{"compound": "SnAgEr", "space_group": "P6_3mc, #186", "method": "HSE", "undoped conductivity over relaxation time (a, 300 K) [×10¹⁸ per Ω m s]": 120, "undoped conductivity over relaxation time (a, 600 K) [×10¹⁸ per Ω m s]": 120, "undoped conductivity over relaxation time (a, 900 K) [×10¹⁸ per Ω m s]": 120, "undoped conductivity over relaxation time (c, 300 K) [×10¹⁸ per Ω m s]": 43, "undoped conductivity over relaxation time (c, 600 K) [×10¹⁸ per Ω m s]": 44, "undoped conductivity over relaxation time (c, 900 K) [×10¹⁸ per Ω m s]": 46}
{"compound": "V2O5", "space_group": "Cc", "method": "r²SCAN", "strongest infrared line [cm-1]": 729, "strongest infrared line's intensity [km/mol]": 2328, "total infrared intensity [km/mol]": 15052, "highest polar longitudinal frequency [cm-1]": 1082}
{"compound": "SmRbS2", "space_group": "R-3m, #166", "system": "600 K", "method": "r2SCAN+rVV10", "lattice thermal conductivity [W/(m K)]": 1.9, "isotopically pure lattice thermal conductivity [W/(m K)]": 1.9, "lattice thermal conductivity in 100 nm grains [W/(m K)]": 1.6, "lattice thermal diffusivity [mm²/s]": 1.3, "isochoric heat capacity [MJ/(m³ K)]": 1.45, "heat capacity weighted anharmonic linewidth percent of frequency": 4.0}
{"compound": "Zn4CdSe5", "space_group": "I-4m2, #119", "system": "holes", "method": "HSE06 + spin-orbit coupling", "Seebeck coefficient at 300 K (doping 1e+18 per cm³) [μV/K]": 481, "Seebeck coefficient at 300 K (doping 1e+19 per cm³) [μV/K]": 292, "Seebeck coefficient at 300 K (doping 1e+20 per cm³) [μV/K]": 132, "Seebeck coefficient at 300 K (doping 1e+21 per cm³) [μV/K]": 35}
{"compound": "monoclinic Al2SrO4", "method": "r²SCAN", "rms displacement along one axis at 0 K (Sr) [Å]": 0.042, "rms displacement along one axis at 0 K (Al) [Å]": 0.044, "rms displacement along one axis at 0 K (O) [Å]": 0.059}
{"compound": "Bi6O8S", "space_group": "R-3", "system": "holes", "method": "r2SCAN + spin-orbit coupling", "Seebeck coefficient at 900 K (doping 1e+18 per cm³) [μV/K]": 793, "Seebeck coefficient at 900 K (doping 1e+19 per cm³) [μV/K]": 595, "Seebeck coefficient at 900 K (doping 1e+20 per cm³) [μV/K]": 396, "Seebeck coefficient at 900 K (doping 1e+21 per cm³) [μV/K]": 197}
{"compound": "GaSrBaGeN", "space_group": "P2_1/m, #11", "method": "r2SCAN+rVV10", "remark": "may be too low, without LO-TO splitting", "highest phonon frequency [cm-1]": 625}
{"compound": "CdY2Ge2", "space_group": "P4/mbm, #127", "method": "r²SCAN", "mean linear thermal expansion (100 K) [ppm/K]": 10.5, "mean linear thermal expansion (200 K) [ppm/K]": 13.1, "mean linear thermal expansion (300 K) [ppm/K]": 13.7, "mean linear thermal expansion (400 K) [ppm/K]": 13.9, "mean linear thermal expansion (500 K) [ppm/K]": 14.0, "mean linear thermal expansion (700 K) [ppm/K]": 14.1}
{"compound": "KRb3S2", "space_group": "P-4m2, #115", "method": "r2SCAN+rVV10", "highest phonon frequency [cm-1]": 220, "highest longitudinal phonon frequency at gamma [cm-1]": 220, "mean phonon frequency [cm-1]": 106, "Debye temperature of the mean phonon frequency [K]": 204, "widest phonon gap [cm-1]": 22, "zero point energy [meV/atom]": 19.8}
{"compound": "In3Au2RhY3", "space_group": "P-62m, #189", "method": "PBEsol + spin-orbit coupling", "phonon-limited resistivity at 300 K [μΩ cm]": 58.0}
{"compound": "EuNaPS4", "space_group": "P2_1/m, #11", "method": "r²SCAN", "remark": "has imaginary modes", "most imaginary phonon frequency [cm-1]": -55, "highest phonon frequency [cm-1]": 607, "highest longitudinal phonon frequency at gamma [cm-1]": 601}
{"compound": "FeCu3S4", "space_group": "P-43m, #215", "method": "r²SCAN", "vibrational free energy (50 K) [meV/atom]": 38, "vibrational free energy (100 K) [meV/atom]": 35, "vibrational free energy (200 K) [meV/atom]": 19, "vibrational free energy (298 K) [meV/atom]": -7, "vibrational free energy (600 K) [meV/atom]": -129, "vibrational free energy (1000 K) [meV/atom]": -350}
{"compound": "RhSn", "space_group": "P213", "method": "r²SCAN", "highest phonon frequency [cm-1]": 215, "mean phonon frequency [cm-1]": 140, "Debye temperature of the mean phonon frequency [K]": 269, "widest phonon gap [cm-1]": 0, "zero point energy [meV/atom]": 26.0, "isochoric specific heat at 298 K [J/(g K)]": 0.216}
{"compound": "PuPO4 monazite", "method": "r²SCAN", "vibrational free energy (50 K) [meV/atom]": 84, "vibrational free energy (100 K) [meV/atom]": 83, "vibrational free energy (200 K) [meV/atom]": 73, "vibrational free energy (298 K) [meV/atom]": 56, "vibrational free energy (600 K) [meV/atom]": -27, "vibrational free energy (1000 K) [meV/atom]": -188}
{"compound": "Ga2Sr2SiO7", "space_group": "P2_1, #4", "method": "r²SCAN", "remark": "signs depend on the cell's orientation", "piezoelectric stress coefficient (e34) [C/m²]": 0.05, "piezoelectric stress coefficient (e36) [C/m²]": 0.19}
{"compound": "GaFeSr2O5", "space_group": "Cmc2_1, #36", "method": "r2SCAN+U and HSE06", "highest polar longitudinal frequency [cm-1]": 695}
{"compound": "CsZn2(BO3)Cl2", "space_group": "R32", "method": "r²SCAN", "elastic constant (C11) [GPa]": 90.2, "elastic constant (C12) [GPa]": 38.5, "elastic constant (C13) [GPa]": 22.8, "elastic constant (C33) [GPa]": 32.8, "elastic constant (C44) [GPa]": 6.9, "elastic constant (C14) [GPa]": 4.2}
{"compound": "SrGa4O7", "space_group": "C2/c", "method": "r²SCAN", "remark": "without LO-TO splitting", "highest zone-center phonon frequency [cm-1]": 828}
{"compound": "Cs3SbS3", "space_group": "P2_13, #198", "method": "r2SCAN+rVV10", "isochoric specific heat at 298 K [J/(g K)]": 0.271}
{"compound": "Ag3PO4", "space_group": "I-42m, #121", "method": "r2SCAN + spin-orbit coupling", "remark": "The undoped crystal's own electrons and holes change the coefficient by 10 μV/K or more up to 10¹⁹ per cm³ at 600 K and up to 10²⁰ at 900 K, and the second set's often at heavier doping and lower temperature too. Those values, of which some even have their sign reversed, hang on the gap, and on giving electrons and holes the same relaxation time. r2SCAN usually makes a gap too narrow. HSE06 gives these bands a gap of 1.64 eV", "undoped conductivity over relaxation time (300 K) [×10¹⁸ per Ω m s]": 0.00082, "undoped conductivity over relaxation time (600 K) [×10¹⁸ per Ω m s]": 0.14, "undoped conductivity over relaxation time (900 K) [×10¹⁸ per Ω m s]": 0.95}
{"compound": "LaRhB2O6", "space_group": "R-3, #148", "method": "r²SCAN", "mean phonon frequency (La) [cm-1]": 115, "mean phonon frequency (Rh) [cm-1]": 253, "mean phonon frequency (B) [cm-1]": 889, "mean phonon frequency (O) [cm-1]": 504}
{"compound": "VSc2MnO6", "space_group": "P1, #1", "method": "r2SCAN+U", "switching barrier upper bound [meV/atom]": 165}
{"compound": "Ga2Mg2Se2S3", "space_group": "P-3m1, #164", "method": "r2SCAN+rVV10 and r2SCAN", "strongest Raman line [cm-1]": 76, "strongest Raman line percent of area": 39, "strongest Raman line efficiency [×10⁻⁹ per cm per sr]": 1300, "total Raman efficiency [×10⁻⁹ per cm per sr]": 3200, "mean electronic permittivity": 5.60}
{"compound": "CoLi8O6", "space_group": "P6_3cm, #185", "method": "r2SCAN+U", "isochoric specific heat at 298 K [J/(g K)]": 1.27}
{"compound": "CsCrC2O6", "space_group": "R-3, #148", "method": "r2SCAN+U", "rms displacement at 298 K (O, c) [Å]": 0.124, "rms displacement at 298 K (O, perpendicular to c) [Å]": 0.087}
{"compound": "InMgLi2", "space_group": "Fm-3m, #225", "method": "r²SCAN", "phonon-limited resistivity at 300 K [μΩ cm]": 8.9}
{"compound": "Mg3ZnO4", "space_group": "P-43m", "method": "r²SCAN", "highest phonon frequency [cm-1]": 690, "highest longitudinal phonon frequency at gamma [cm-1]": 690, "mean phonon frequency [cm-1]": 385, "Debye temperature of the mean phonon frequency [K]": 739, "widest phonon gap [cm-1]": 0, "zero point energy [meV/atom]": 71.7}
{"compound": "NbOI3", "space_group": "C2, #5", "method": "r2SCAN and r2SCAN+rVV10", "static dielectric constant": 9.5}
{"compound": "Ga3Tb", "space_group": "P6_3/mmc, #194", "method": "r²SCAN", "rms displacement along one axis at 0 K (Tb) [Å]": 0.034, "rms displacement along one axis at 0 K (Ga) [Å]": 0.044}
{"compound": "CaScAlSiO6", "space_group": "P21/c", "system": "at 600 K", "method": "r²SCAN", "frequency below which heat is carried (50%) [cm-1]": 86, "frequency below which heat is carried (90%) [cm-1]": 301}
{"compound": "Ca4YO10B3", "space_group": "Cm, #8", "method": "r²SCAN", "refractive indices for light polarised (at θ = 26° from z and φ = 180° from x)": 1.716, "refractive indices for light polarised (along b)": 1.745, "refractive indices for light polarised (at θ = 64° from z and φ = 0° from x)": 1.753, "experiment": "Ca4YO10B3 (Cm): refractive index 1.6844 (single crystal, at 1061 nm, least principal value, Nd-doped)"}
{"compound": "Ba3Sn2", "space_group": "P43212", "method": "r²SCAN", "largest longitudinal e [C/m²]": 0.00, "largest longitudinal d [pC/N]": 0.0, "largest shear d [pC/N]": 8.5, "size of hydrostatic d [pC/N]": 0.0, "largest longitudinal g [mV m/N]": 0.0, "largest thickness coupling k2 [%]": 0.0}